First-principles data

## CoSn2 [I4/mcm, #140], substitutional Cu impurity at the Co site, 1 out of 8
PBEsol results
density of states within about 0.4 eV of the Fermi level: 0.521 states/eV per atom

## HfTaFe4 [P-3m1, #164], neutral Ta antisite on the Fe site (site 3 of 3), periodic cell with 36 atoms
r2SCAN results
density of states within about 0.4 eV of the Fermi level: 0.685 states/eV per atom
spin polarisation near the Fermi level: 14.75 %
net spin moment of the cell: 44.77 μB
largest spin moment on one atom: 2.586 μB

## TaSi6C7 [R3m, #160]
SOGGA11 results
density of states within about 0.4 eV of the Fermi level: 0.158 states/eV per atom

## BaMg9Al3 [C2/m], Zn substituting for Mg (10-fold site), 1 in 36
HSE06 results
density of states within about 0.4 eV of the Fermi level: 0.357 states/eV per atom

## ZrTe2 [P6_3mc, #186], substitutional Y impurity at the Zr site, x_Y = 25%
rVV10 results
density of states within about 0.4 eV of the Fermi level: 0.408 states/eV per atom

## Sc6IrAg5 [Immm, #71]
SG4 results
density of states within about 0.4 eV of the Fermi level: 0.823 states/eV per atom

## Pd14AuBi [P4/mmm, #123], neutral vacant Pd site (site 5 of 5), periodic cell with 32 atoms
r2SCAN results
density of states within about 0.4 eV of the Fermi level: 1.277 states/eV per atom

## RuI3 [P6_3/mcm, #193], neutral I self-interstitial, periodic cell with 24 atoms
r2SCAN+D3(BJ) results
remark: doubtful: the cells may differ in a second way, such as a distortion that only some of them made, so their differences needn't come from the stated change
density of states within about 0.4 eV of the Fermi level: 0.447 states/eV per atom

## Hf2ZrC2N [P3m1, #156]
LDA results
density of states within about 0.4 eV of the Fermi level: 0.172 states/eV per atom

## Mn4Co8Al2SnSi [C2/m]
SOGGA results
density of states within about 0.4 eV of the Fermi level: 0.501 states/eV per atom
spin polarisation near the Fermi level: 66.23 %
largest spin moment on one atom: 2.911 μB

## Mo2VSnS8 [P3m1, #156], neutral vacant Mo site (site 2 of 2), periodic cell with 36 atoms
r2SCAN+rVV10 results
density of states within about 0.4 eV of the Fermi level: 0.165 states/eV per atom
spin polarisation near the Fermi level: -5.50 %
net spin moment of the cell: 3.052 μB
largest spin moment on one atom: 1.060 μB

## rutile VO2 [P42/mnm], Mo substituting for V, 1 in 8
PBEsol results
density of states within about 0.4 eV of the Fermi level: 0.550 states/eV per atom
spin polarisation near the Fermi level: 51.78 %
net spin moment of the cell: 8.256 μB
largest spin moment on one atom: 0.958 μB

## CaMnIn4Se8 [R3m, #160]
PBEsol results
density of states within about 0.4 eV of the Fermi level: 0.174 states/eV per atom
spin polarisation near the Fermi level: 48.80 %
largest spin moment on one atom: 4.161 μB

## Au2Cu2SnBi [I4mm], Zn substituting for Au (next to 1 Au, 4 Bi, 4 Cu and 1 Sn), 1 in 10
HSE06 results
density of states within about 0.4 eV of the Fermi level: 0.299 states/eV per atom

## La8AsTe4S3 [R-3m, #166], substitutional Br impurity at the S site, 1 out of 6
mBEEF results
density of states within about 0.4 eV of the Fermi level: 0.494 states/eV per atom

## SrPuO4 [R-3m], neutral O vacancy (10-fold site), 24-atom cell
PBEsol results
remark: doubtful
density of states within about 0.4 eV of the Fermi level: 0.618 states/eV per atom
spin polarisation near the Fermi level: 100 %

## BaOsFeO6 [P312, #149], neutral Ar interstitial, periodic cell with 27 atoms
LDA results
density of states within about 0.4 eV of the Fermi level: 0.494 states/eV per atom
spin polarisation near the Fermi level: -29.33 %
net spin moment of the cell: 0.747 μB
largest spin moment on one atom: 0.941 μB

## TiTe [P4/nmm, #129], neutral Ti self-interstitial, periodic cell with 32 atoms
r2SCAN+D3(BJ) results
density of states within about 0.4 eV of the Fermi level: 0.760 states/eV per atom

## LaIr4B4 [P42/n], Al substituting for B, 1 in 16
r2SCAN+SOC results
density of states within about 0.4 eV of the Fermi level: 0.285 states/eV per atom

## Zr3S [Cmcm, #63], substitutional P impurity at the S site, 1 out of 6
LDA results
density of states within about 0.4 eV of the Fermi level: 0.766 states/eV per atom

## ZrMnRh2 [P4/mmm, #123]
r2SCAN results
remark: not the ground state
density of states within about 0.4 eV of the Fermi level: 0.289 states/eV per atom
spin polarisation near the Fermi level: -37.18 %
largest spin moment on one atom: 4.173 μB

## Ti6GaSi [P-6m2], Al substituting for Si, 1 in 6
LDA results
density of states within about 0.4 eV of the Fermi level: 1.018 states/eV per atom

## Cu3Zn [I4/mmm, #139], substitutional Ga impurity at the Zn site, 1 out of 9
r2SCAN+D3(BJ)-ATM results
density of states within about 0.4 eV of the Fermi level: 0.272 states/eV per atom

## Na4PtO4 [I4/m, #87]
r2SCAN results
remark: doubtful: a missing or small moment may come from starting with too little spin, or none
density of states within about 0.4 eV of the Fermi level: 0.740 states/eV per atom